InAl₃P₃As in Pmm2, at a pressure of 4.5 GPa / hybrid DFT (HSE06) / calculated Eg 2.0 eV
Sn₂Ge₅Si in P3m1, ε_[0001] = +3%, uniaxial / HISS / calculated Eg 0.0 eV